First-principles data

Formula & Symmetry & Theory & Compression modulus [GPa] \\
\hline
PtAu & Pm-3m & EAM (force field) & 226 \\
Ge5Si & P2/m & GFN1-xTB (tight binding) & 71 \\